Simulation summary

DFT (LDA) gives intermetallic RhNiCu (I4mm) (biaxially strained by -1% in the (001) plane) a calculated band gap of 0.0 eV.